{"formula": "Pd2Cu6Ge", "sg": "C2/m", "xc": "r2SCAN meta-GGA", "nearest neighbours (Cu–Cu) [Å]": 2.41, "nearest neighbours (Cu–Ge) [Å]": 2.43, "nearest neighbours (Pd–Ge) [Å]": 2.50}
{"formula": "V12FeCo3", "sg": "Pmmm", "xc": "r2SCAN meta-GGA", "formation energy [eV/atom]": -0.1}